Crystal & Case & Method & Remark & Result \\
\hline
a-Ga-Zn-O (cation ratio Ga:Zn = 5:1) & Ga atom (bonded to 4 O; to 5 O without the defect; 2.42 Å from the defect) at an O vacancy (charge +2; the missing O was bonded to 3 Ga; nearest metals Ga at 1.8 Å, Ga at 2.4 Å, Ga at 2.6 Å, Ga at 2.9 Å and Ga at 3.3 Å) & r²SCAN & such values missed their lab check; a learned potential made the glass; includes a lasting rearrangement of the glass & C_Q (e²qQ/h) of ⁷¹Ga -23.1 MHz; quadrupole asymmetry parameter η 0.86 \\
a-In-Ga-O (cation ratio In:Ga = 1:5) & Ga atom (bonded to 5 O; 3.79 Å from the defect) at an O vacancy holding one H (charge -1; as H on metal; the missing O was bonded to 1 In and 2 Ga; nearest metals Ga at 1.6 Å, Ga at 2.0 Å, In at 2.2 Å, Ga at 3.3 Å and Ga at 3.3 Å) & LAK on r2SCAN geometries & such values missed their lab check; a learned potential made the glass; metals trap two of the electrons, and in HSE06 such forms are almost never as stable as charge +1 & C_Q (e²qQ/h) of ⁷¹Ga 16.8 MHz \\
a-Ga-Zn-O (cation ratio Ga:Zn = 2:1) & Ga atom (bonded to 4 O; 2.53 Å from the defect) at interstitial H (charge -1; as H on metal; nearest metals Ga at 1.6 Å, Ga at 2.0 Å, Ga at 2.5 Å, Ga at 3.1 Å and Zn at 3.4 Å) & LAK on r2SCAN geometries & such values missed their lab check; a learned potential made the glass; usually not the lowest form at this charge; the sign means little, as η is near 1 & C_Q (e²qQ/h) of ⁷¹Ga 13.0 MHz \\